wurtzite GaN in P6₃mc, N vacancy defect (v_{N}), lowest-energy configuration for each charge state by DD-r2SCAN (remark: not checked against measurements) → lowest principal value of the elastic dipole tensor for q = +1, EF = E_VBM (positive = expansive) -2.8 eV, intermediate principal value of the elastic dipole tensor (positive = expansive) for charge state +1, Fermi level at the VBM -0.5 eV, largest elastic dipole eigenvalue at charge +1, Fermi energy at the valence-band maximum (positive if the lattice expands) -0.5 eV
aqueous conversion of [TiO(H2O)5]²⁺ (octahedral, singlet) to [TiO(H2O)6]²⁺ (pentagonal bipyramidal, singlet), balanced with H2O(l) by PBE0-D3(BJ)/SMD//B3LYP-D4 with no outer waters (remark: not checked against measurements) → standard Gibbs energy difference (products − reactants) at 25 °C 35.7 kJ/mol
m-HfO₂ (011) slab in vacuum (P21/c, 8 cation layers), 3 HCl(ads) per side per cell, cell area 37 Å² by r2SCAN+rVV10 (remark: not checked against measurements) → Bader group charge averaged over surface OH species with 2-fold cation coordination -0.66 e, ⟨M–OH⟩ bond length for surface OH shared by 3 metal centers 2.27 Å, Bader group charge averaged over surface OH species with 3-fold cation coordination -0.70 e
CH₃NCCH₂ on the Al/Sc-terminated (111) surface of Al₃Sc by rev-vdW-DF2 (remark: this method missed its lab check) → ΔE_ads (negative for stable adsorption) -2.56 eV, E_f [CH₄(g)/NH₃(g)/H₂(g) reference] 2.55 eV